At the PBEsol level, the (0 0 1) surface of NbTl2CsTe4 [I-42m] (18.0 Å film) shows a surface energy of 0.10 J/m2. At the PBEsol level, the (10-10) surface of AlAg5 [P-62m] (17.1 Å film) shows a surface energy of 1.19 J/m2. According to HISS, the (11-20) surface of Cu2NaKTe2 [P-3m1] (8.8 Å film) (remark: doubtful: it includes the strain energy of another functional's geometry) has a surface energy of 0.41 J/m2. At the rev-vdW-DF2 level, the (0 1 0) surface of Sc3TeSe [P21/m] (7.8 Å film) (remark: doubtful: it includes the strain energy of another functional's geometry) shows a surface energy of 1.15 J/m2. According to N12, the (10-10) surface of CuPt3 [R-3m] (4.7 Å film) (remark: doubtful: it includes the strain energy of another functional's geometry) has a surface energy of 1.92 J/m2. According to r2SCAN, the (1 0 0) surface of AuNb5 [Cmmm] (4.6 Å film) has a surface energy of 2.13 J/m2. At the PBEsol level, the (0 1 0) surface of laurionite-type BaHOCl (7.1 Å film) shows a surface energy of 0.29 J/m2. At the PET-MAD-S 1.6 (machine-learned potential) level, the (010) surface of Ba2ThCu2S5 [C2/m] (8.1 Å film) shows a surface energy of 0.82 J/m2. According to OFR2, the (10-10) surface of Zn6Se5Te [P31m] (12.1 Å film) (remark: doubtful: it includes the strain energy of another functional's geometry) has a surface energy of 0.38 J/m2. According to r2SCAN+SOC, the (0 0 1) surface of Mo2Nb [I4/mmm] (4.8 Å film) has a surface energy of 3.81 J/m2. According to vdW-DF-cx, the (001) surface of NbNiSi [Pnma] (3.5 Å film) (remark: doubtful: it includes the strain energy of another functional's geometry) has a surface energy of 2.88 J/m2. According to HISS+SOC, the (0 1 0) surface of CdAg2SiS3Se [Cm] (15.7 Å film) (remark: doubtful: it includes the strain energy of another functional's geometry) has a surface energy of 0.41 J/m2. At the HSE06 level, the (1 1 0) surface of Bi3Pt2Mg8 [Cmmm] (15.3 Å film) (remark: doubtful: it includes the strain energy of another functional's geometry) shows a surface energy of 0.65 J/m2. At the vdW-DF2 level, the (1 1 0) surface of CrMo4W4 [Fmmm] (8.0 Å film) (remark: doubtful: it includes the strain energy of another functional's geometry) shows a surface energy of 2.71 J/m2. According to HSE06, the (1 0 1) surface of Al4Y5La [P4/mmm] (10.5 Å film) (remark: doubtful: it includes the strain energy of another functional's geometry) has a surface energy of 1.25 J/m2. At the r2SCAN level, the (10-11) surface of CuCo [R-3m] (8.5 Å film) shows a surface energy of 2.18 J/m2. According to r2SCAN, the (1 0 0) surface of LiSbS [P21/m] (8.8 Å film) has a surface energy of 0.26 J/m2. According to SevenNet-l3i5 (machine-learned potential), the (1 0 0) surface of beta-YF3-type gadolinium(III) fluoride (9.8 Å film) has a surface energy of 0.87 J/m2. At the CHGNet 0.3.0 (machine-learned potential) level, the (1 0 1) surface of CuAg9 [P4/mmm] (11.3 Å film) shows a surface energy of 0.65 J/m2. According to LDA, the (10-10) surface of Os2B3 [P63/mmc] (5.1 Å film) (remark: doubtful: it includes the strain energy of another functional's geometry) has a surface energy of 3.04 J/m2. At the SevenNet-l3i5 (machine-learned potential) level, the (1 0 0) surface of Co2RhHf3 [Cmmm] (6.7 Å film) shows a surface energy of 1.31 J/m2. At the MS-PBEl level, the (100) surface of SrMg2Sn2 [P4/nmm] (9.5 Å film) (remark: doubtful: it includes the strain energy of another functional's geometry) shows a surface energy of 0.59 J/m2. At the HSE12 level, the (1 1 0) surface of InCuAgSc [F-43m] (9.2 Å film) (remark: doubtful: it includes the strain energy of another functional's geometry) shows a surface energy of 1.29 J/m2. At the PET-OMat-S (machine-learned potential) level, the (10-10) surface of Ga3N2P [P31m] (15.3 Å film) shows a surface energy of 0.44 J/m2. According to SevenNet-l3i5 (machine-learned potential), the (0 1 0) surface of Rb2HOCl [P21/m] (4.4 Å film) has a surface energy of 0.19 J/m2. At the LDA level, the (110) surface of MgYNiCu [F-43m] (11.4 Å film) (remark: doubtful: it includes the strain energy of another functional's geometry) shows a surface energy of 1.51 J/m2. At the PET-OMat-S (machine-learned potential) level, the (110) surface of GdP [Fm-3m] (10.0 Å film) shows a surface energy of 1.31 J/m2. At the HSE06 level, the (110) surface of beta-Co2As2O7 [C2/m] (14.9 Å film) shows a surface energy of 0.34 J/m2. At the HSE06 level, the (11-20) surface of ZnTaTiC [R3m] (4.6 Å film) (remark: doubtful: it includes the strain energy of another functional's geometry) shows a surface energy of 2.58 J/m2. At the r2SCAN level, the (10-11) surface of CuCo4 [R-3m] (8.5 Å film) (remark: doubtful: it includes the strain energy of another functional's geometry) shows a surface energy of 2.42 J/m2. At the HSE06 level, the (1 0 0) surface of Zn3MgO4 [I4/mmm] (8.5 Å film) shows a surface energy of 0.76 J/m2. According to HSE06, the (1 1 0) surface of CuNi4 [I4/m] (3.9 Å film) (remark: doubtful: it includes the strain energy of another functional's geometry) has a surface energy of 1.71 J/m2.